{"formula": "Sc4Ta2B3C", "sg": "P1, triclinic", "xc": "HSEsol", "theoretical band gap [eV]": 0.00}
{"formula": "La6GaSn2", "case": "film, in (10-10) orientation,, about 7 Å thick (on the ordered crystal's own axes), with Sc for the outermost La", "xc": "HSE", "theoretical band gap [eV]": 0.00}